| Compound | Space group | Theory | Remark | Mixing energy relative to Mg₂CuF₈ and Sr₂CuF₈ in the C2/m structure [meV per atom] |
|---|---|---|---|---|
| SrMgCuF8 | Cm | PBEsol | doubtful: the cell and its end members may not have kept one structure | 25.66 |